crystal  symmetry  case  functional  photon energy at which the absorption coefficient reaches 10 μm⁻¹ [eV]  reflectivity at 589 nm [%]  n at 589 nm  extinction coefficient κ (λ = 589 nm)  n at 193 nm  extinction coefficient κ (λ = 193 nm)  experiment
α-TeO2  P41212  +1% biaxial strain in the (001) plane  LAK  3.912  15.57  2.303  0.000  1.923  1.407  unstrained TeO2 (P41212): refractive index 2.26 (at 633 nm)